{"compound": "hydroxylated α-cristobalite SiO₂(101) (single silanols, 4.9 OH/nm²)", "system": "reaction Si-O-H* + Sn(NMe2)4 → Si-O-Sn(NMe2)3* + HNMe2 (next cycle's ligand exchange; following O-H* + SiCl4 → O-SiCl3* + HCl and then O-SiCl3* + H2O → O-SiCl2(OH)* + HCl and then O-SiCl2(OH)* + H2O → O-SiCl(OH)2* + HCl and then O-SiCl(OH)2* + H2O → O-Si(OH)3* + HCl; the grafted Si is bonded to one O of the surface), computational cell spanning 1.63 nm^2", "method": "RPBE//r2SCAN+rVV10", "remark": "not checked against measurements", "adsorption energy before reaction (negative if bound) [eV]": -0.14, "reaction energy (from the separated reactants to the separated products) [eV]": -0.52, "reaction energy (from the separated reactants to the separated products, at the best site found) [eV]": -0.74, "reaction energy (from the separated reactants to the adsorbed products, before desorption) [eV]": -0.19, "desorption energy of the gaseous product [eV]": -0.32}